First-principles data

Formula; Case; Functional; Remark; Energy of the reaction-path starting point relative to the neutral dangling bond and H₂S at infinite separation [eV]; Relative energy of the final state (zero: separated neutral dangling bond and H₂S gas molecule) [eV]
silicon dangling bond with two Si neighbors and one O neighbor, near the interface of a HfO₂/SiO₂ bilayer on Si(001); 0.6 Å into the Si from interface 1, the upper (001) face of Si against SiO2, total charge 0, reaction: Si• + H2S → Si-SH + H; r²SCAN; "one path at one site in one model; the released atom ends up bonded, not free; not checked against measurements"; 0.73; -0.33
a Si dangling bond (backed by two Ge and one O) near the interface of HfO2/SiO2 on Si0.75Ge0.25(001) strained to Si; 0.4 Å into the Si0.75Ge0.25 from interface 4, the lower (001) face of Si0.75Ge0.25 against SiO2, total charge 0, reaction: among the atoms of Si• + H2S, a step that breaks Hf-S and forms Si-S and Hf-H; r²SCAN; "one path at one site in one model; not checked against measurements"; -0.60; -0.17